Simulation summary

[r2SCAN on r2SCAN+rVV10 geometries] bare α-Al2O3(0001), reacted HCOOH (split into CHO2 (on Al) and H (on O)), coverage 0.73 per nm² (remark: other products may be lower): adsorbate-induced vacuum level shift relative to the adsorbate-free surface = 0.37 eV
[HISS] InGaZnO4 (space group P2/m), Tc on Ga's site, with its cations ordered, net spin 2 μB at charge +2 and 3 μB at charge +1 (remark: a lower electronic state was found; from an extrapolated curve; such barriers missed their lab check, and real ones can be far lower): classical electron-capture energy barrier from the crossing of the configuration-coordinate curves, initial charge +2 = 0.00 eV
[rev-vdW-DF2] reaction Ti(N(CH3)2)2* + H* → Ti(N(CH3)2)* + HN(CH3)2* on Si/Ti-terminated C54-TiSi2(131) (axes a < b < c) (remark: the saddle has no imaginary mode on a rigid slab; the surface itself rearranges; the saddle is only one stage's, and another may be higher; DFT didn't follow the whole path): Ti-C bond length in the transition state (breaking bond) = 3.67 Å, N-H separation at the saddle point for the nascent bond = 1.03 Å, q_Bader(ads) at the TS = 0.54 e, ZPE correction to the forward barrier = 0.21 eV
[DFT-PBEsol] Si0.5Ge0.5(100), with OH on each dimer's Si and H on its Ge, on alternate sides of the row, band of the Ge-H stretch of GeH bonded to Ge and two Si (mixed with the Ge-H stretch of GeH bonded to two Ge and Si; 2 modes per cell), cell covering 1.2 square nanometres (remark: one random arrangement of the alloy): d_avg of the bonds involved in the stretching mode = 1.552 Å
[DFT-PBEsol] superlattice of alternating rutile TiO2 and GeO2 layers in the (110) orientation, 2 and 1 cation planes in turn, stress-free, space group Cmmm, the ideal rutile cell's axes a ≤ b (remark: not checked against measurements): a = 4.548 Å, unit cell parameter b = 4.548 Å, lattice constant c = 2.916 Å, V per formula unit = 30.15 Å^3
[ωB97M-V//ωB97X-D3(BJ)] gaseous As2, name: diarsenic: vertical ionization energy = 9.50 eV, adiabatic ionization energy (AIE) = 9.37 eV
[r2SCAN+rVV10] 0.25 ML O(fcc)/Ir(111)-(2×2), surface O atom (bonded to 3 Ir, and to Ti of the adsorbate; 0.1 Å above the adsorbate-free surface's top heavy atom) beside intact adsorbed Ti(NMe2)4, adsorbate coverage of 0.98 per nm² (remark: partly dissociated, with a bond stretched by over 18%): O-Ir bond distance = 2.10 Å, d(O–Ti_ads) = 2.05 Å
[RPBE + dilute-defect thermodynamics] Ti5Si3 (space group P63/mcm), 0.2 at.% excess Ti (remark: the same calculation in r2SCAN missed its lab check on diffusion in compounds): effective activation energy for Ti-vacancy-mediated diffusion in the basal plane at 300 °C (formation + migration) = 5.95 eV, effective Ea of diffusion by the divacancy mechanism at 300 °C, basal plane, sum of formation and migration energies = 5.42 eV